Simulation summary

Task: estimate the rev-vdW-DF2 result for a single Sb adatom on monolayer h-BN (without surface reaction) (remark: the same calculation in r2SCAN+rVV10 missed its lab check).
Answer: adatom binding energy Eb, free-atom reference (positive = bound) 0.18 eV

Task: estimate the ωB97M-V//r2SCAN+rVV10 result for the reaction AcOH → OAc* + H* (by O-H scission, opening one of the surface's Si-O bonds; AcOH = acetic acid) on amorphous SiO₂ surface bearing 4.1 OH groups per nm² (A = 1.45 nm² per cell) (remark: not checked against measurements; one patch of a glass that a learned potential made; the slab has a lower form).
Answer: reaction energy to the adsorbed products, relative to the separated reactants -0.93 eV

Q: What does DFT-PBEsol give for wurtzite AlN with In on 4.17% of the cation sites and Y on 4.17% of the cation sites (stress-free, one quasi-random Al44In2Y2N48 cell)?
A: The κ⊥ (static, perpendicular to c, fixed strain) is 8.79 and the static relative permittivity εr along c at constant strain is 10.49.

Q: What does ωB97M(2)//PBE0-D3(BJ) give for the gas-phase reaction AlBr3 + H2O → AlBr2(OH) + HBr (remark: not checked against measurements)?
A: The heat of reaction at 298 K (ΔH, negative if exothermic) is 17.1 kJ/mol.